Calculated properties

Task: estimate the G0W0@ωB97X-D3(BJ)//ωB97X-D3(BJ) result for gaseous Hf(vinyl)(OMe)3 (name: trimethoxo(vinyl)hafnium) (remark: not checked against measurements).
Answer: binding energy of the occupied level numbered 7 from the HOMO, degenerate sets counted once 14.9 eV, binding energy of the occupied level numbered 8 from the HOMO, degenerate sets counted once 15.2 eV, binding energy of the occupied level numbered 9 from the HOMO, degenerate sets counted once 15.4 eV, binding energy of the occupied level numbered 10 from the HOMO, degenerate sets counted once 15.6 eV, binding energy of the occupied level numbered 11 from the HOMO, degenerate sets counted once 18.0 eV and binding energy of the occupied level numbered 12 from the HOMO, degenerate sets counted once 21.9 eV

Task: estimate the rev-vdW-DF2 result for the reaction Ti(CH3)Cl3* → Ti(CH2)Cl3* + H* on Al-terminated γ-TiAl(110) precovered with 6.6 C2H5 per nm² (1.37 nm² of surface per periodic cell) (remark: the surface itself rearranges; the layer rearranges into a higher form than its reference, and a lower one may exist; may include a further rebuilding of the surface).
Answer: r(C···H) of the scissile bond in the transition structure 2.14 Å, imaginary frequency of the transition state (magnitude, rigid slab) 127 cm-1, net atomic Bader charges summed over the adsorbate in the transition state -0.94 e and zero-point energy correction to the forward activation energy -0.16 eV

Q: What does DFT-r2SCAN give for the Be–Li complex (Be$_\text{i}$–Li$_\text{Ga}$) in wurtzite GaN (total magnetization (μB): 1 for q = +1, 0 for q = 0) (remark: it has rearranged away from the named sites; the same atoms are lower as another defect; one charge would lose its carrier to a band; depends on the cell's size; such barriers missed their lab check, and real ones can be far lower)?
A: The E$_{b}$,p (classical, CC diagram, q = 0 before capture) is 0.14 eV.

Task: estimate the DFT-r2SCAN result for Ca-doped wurtzite ZnO with Ca on 25% of cation sites ((0001) film, +3% biaxial strain, one Zn$_{36}$Ca$_{12}$O$_{48}$ SQS, lowest-barrier unconstrained switching path found, 48 f.u.) (remark: not checked against measurements).
Answer: ΔE$_{sw}$ (switching barrier) 28.5 meV per formula unit